Calculated properties

initially bare Al(110), after adsorbing 13.3 S per nm², reaction S(g) → S(surface), 0.90 nm² cell by RPBE//r2SCAN+rVV10 (remark: r2SCAN+rVV10 missed its lab check; a rebuilt layer, which a real surface needn't reach) -> mean reaction energy (from zero up to this coverage) -4.53 eV
hydroxylated anatase TiO2(001), with 4.7 terminal OH per nm², after replacing 0.8 OH per nm² by F, reaction OH(surface) + 1/2 F2(g) → F(surface) + 1/2 O2(g) + 1/2 H2(g), 1.28 nm² cell by r2SCAN+rVV10 (remark: not checked against measurements) -> mean reaction energy (from zero up to this coverage) -0.79 eV
initially clean Cu(111) after adsorption of 18.2 S atoms per nm², reaction H2S(g) → S(surface) + H2(g), 0.66 nm^2 surface supercell by rev-vdW-DF2//r2SCAN+rVV10 (remark: r2SCAN+rVV10 missed its lab check; a rebuilt layer, which a real surface needn't reach) -> mean reaction energy (from zero up to this coverage) -0.60 eV
O/Ge(100), coverage 0.8 O nm⁻², adsorbed on the clean p(2×2) buckled-dimer reconstruction, reaction O(g) → O(surface), 1.28 nm^2 surface supercell by rev-vdW-DF2//r2SCAN+rVV10 (remark: r2SCAN+rVV10 missed its lab check on metals; a rebuilt layer, which a real surface needn't reach) -> mean reaction energy (from zero up to this coverage) -5.53 eV